Calculated properties

At the r2SCAN+rVV10 shifted to the HSE06 gap level, Rb3Hg2Cl7 (I4/mmm) shows a refractive index n (λ → ∞) of 1.84, an ε_inf of 3.37, an index of refraction n for 589 nm light of 1.91, an optical anisotropy Δn in the long-wavelength limit of 0.004, a birefringence (λ = 589 nm) of 0.011 and an E_onset (direct absorption, α = 1/μm) of 3.01 eV.
According to r2SCAN meta-GGA, Sc2Pd3Si4 (Cmce) has a mean Bader basin volume V_Bader of Sc of 11.2 Å³, a mean Bader basin volume V_Bader of Pd of 18.6 Å³ and a mean Bader basin volume V_Bader of Si of 15.4 Å³.
According to r2SCAN meta-GGA, CaAl2Sb2O7 (R32) has an electron effective mass m* of 0.88 m0.
At the r2SCAN+U level, CaCoP2O7 (P-1) shows a C24 of 1.6 GPa, a C25 of 6.4 GPa, a C26 of -17.6 GPa, a C34 of 2.7 GPa, a C35 of -5.5 GPa and a C36 of 1.0 GPa.
According to r2SCAN+U+rVV10, (NH4)3Fe(PO3F)2F2 (P21/m) has a dNN(N–H) of 1.02 angstrom, a dNN(P–O) of 1.49 angstrom, a dNN(P–F) of 1.59 angstrom, a dNN(H–F) of 1.64 angstrom and a dNN(Fe–F) of 1.90 angstrom.
At the r2SCAN meta-GGA level, MoRh2Cu (Pmmn) shows a worst-axis resistivity scaling figure of merit ρ0 × λ of 22.7 ×10⁻¹⁶ Ω m².
At the r2SCAN meta-GGA level, Ti2Pd3Cu2 (C2/m) shows a mean Bader basin volume V_Bader of Ti of 9.9 Å³, a mean Bader basin volume V_Bader of Pd of 17.0 Å³ and a mean Bader basin volume V_Bader of Cu of 14.0 Å³.
At the r2SCAN meta-GGA level, Y3Cu8In (R3m) shows a worst-axis resistivity scaling figure of merit ρ0 × λ of 29.3 ×10⁻¹⁶ Ω m².
At the r2SCAN+rVV10 level, C4H14Br2N2O (C2/c) shows a N 2p electron count per atom (filled states) of 3.6, an occupied N 2p band center relative to the valence band maximum of -7.61 eV, a Br 4p electron count per atom (filled states) of 5.7 and an occupied Br 4p band center relative to the valence band maximum of -0.46 eV.
At the r2SCAN meta-GGA level, CsLi3Y2S5 (Cmcm) shows a r2SCAN band gap without spin-orbit coupling of 2.97 eV.
At the r2SCAN meta-GGA level, Ti3AuCN (P-3m1) shows a mean Bader effective charge QB of Ti of 1.65 e, a mean Bader effective charge QB of Au of -1.16 e, a mean Bader effective charge QB of C of -1.94 e and a mean Bader effective charge QB of N of -1.87 e.
According to r2SCAN+rVV10, Ga3HfCl7 (Cm) has an electron m* (∥ b) of 1.1 m0, an electron m* at 9° relative to the a axis of 4.3 m0 and an effective mass of electrons at an angle of 9° to the normal of the ab plane of 6.0 m0.
At the r2SCAN+rVV10 level, Sr3Y3MgS8 (R-3m) shows a reflectivity for light of wavelength 450 nm of 15 %, a reflectivity for light of wavelength 550 nm of 12 %, a reflectivity for light of wavelength 633 nm of 10 % and a reflectivity for light of wavelength 650 nm of 9 %.
According to r2SCAN+rVV10, Pb2HgCl4 (C2/m) has an energy separation between the two highest valence bands of 0.72 eV.
At the r2SCAN shifted to the HSE06 gap level, Zn2Te2O7 (P1) shows a refractive index n (λ → ∞) of 2.01, an ε_inf of 4.05, an index of refraction n for 589 nm light of 2.08, an optical anisotropy Δn in the long-wavelength limit of 0.123, a birefringence (λ = 589 nm) of 0.149 and an Abbe number of 19.
At the r2SCAN meta-GGA level, HfZn3 (R-3m) shows a reflectivity for light of wavelength 450 nm of 45 %, a reflectivity for light of wavelength 550 nm of 54 %, a reflectivity for light of wavelength 633 nm of 56 % and a reflectivity for light of wavelength 650 nm of 57 %.
According to r2SCAN+rVV10, HoYNBr3 (C2/m) has a Ho 5d electron count per atom (filled states) of 1.7, an occupied Ho 5d band center relative to the valence band maximum of -2.42 eV, an Y 4d electron count per atom (filled states) of 1.5, an occupied Y 4d band center relative to the valence band maximum of -2.26 eV, a N 2p electron count per atom (filled states) of 4.1 and an occupied N 2p band center relative to the valence band maximum of -1.04 eV.
At the HSE06 hybrid DFT level, FeSO4·2H2O (Pccn) shows a computed band gap of 4.27 eV.
According to r2SCAN+rVV10, Mg(BF4)3 (P6_3/m) has a shear modulus G of 12.2 GPa, a modulus of elasticity of 31.5 GPa, a Poisson coefficient of 0.29, a theoretical density of 2.60 g/cm^3, an incompressibility K of 21.0 GPa and a universal anisotropy of 6.9.
At the r2SCAN meta-GGA level, Ti2W2Rh (I4/mmm) shows a mean Bader effective charge QB of Ti of 1.33 e, a mean Bader effective charge QB of W of -0.59 e and a mean Bader effective charge QB of Rh of -1.48 e.
At the r2SCAN shifted to the HSE06 gap level, Tl2Ag5F12 (P-1) shows a computed absorption onset energy minus bandgap of 0.21 eV, an E_onset (direct absorption, α = 10/μm) of 2.08 eV and an ideal PCE at 0.5 μm absorber thickness (direct transitions only) of 20.4 %.
At the r2SCAN+U level, KSr2PuO5 (Immm) shows a dNN(Pu–O) of 2.13 angstrom, a dNN(Sr–O) of 2.41 angstrom and a dNN(K–O) of 3.13 angstrom.
At the r2SCAN meta-GGA level, ZrPt3 (P6_3/mmc) shows an unscreened plasma frequency of 2.10 eV, a r.m.s. Fermi speed of 3.83 ×10⁵ m/s, a ρλ of 52.5 ×10⁻¹⁶ Ω m², a lowest Drude plasma frequency of 2.04 eV, a maximum plasma energy ħω_p of 2.21 eV and a ρλ product along the best axis of 38.4 ×10⁻¹⁶ Ω m².
According to r2SCAN meta-GGA, freieslebenite (AgPbSbS3) has an effective mass of holes at 15° to the a-axis of 0.62 m0, a hole effective mass at 15° from the normal to the ab plane of 3.4 m0 and a hole mass along the b-axis of 4.0 m0.